Computed values

Task: estimate the DFT (PBE) result for tetragonal Mg₂Zn₃O₅ (I-4m2).
Answer: ΔHf -1.92 eV per atom

Task: estimate the DFT (PBEsol) result for CoFe (R-3m).
Answer: ΔHf 0.08 eV per atom

Task: estimate the BLYP result for ZrTiAs2 (P-6m2) (P-6m2 order with 9% unlike pairs).
Answer: ΔHf -0.99 eV per atom

Q: What does DFT (PBE) give for rhombohedral Al₂PSb (R3m)?
A: The ΔHf is -0.32 eV per atom.

Task: estimate the DFT (PBEsol) result for monoclinic BiSbTe₄ (C2/m).
Answer: ΔHf -0.06 eV per atom

Q: What does MACE-MPA-0 (machine-learned potential) give for Lu2Si3N4O3 (P-421m)?
A: The ΔHf is -2.19 eV per atom.

Q: What does DFT (PBE) give for ZnZrN2 (Ima2) (remark: doubtful: it includes the strain energy of another functional's geometry)?
A: The ΔHf is -0.58 eV per atom.

Task: estimate the PBE+D3(BJ) result for trigonal TiSnS₃Se (P3m1).
Answer: ΔHf -0.66 eV per atom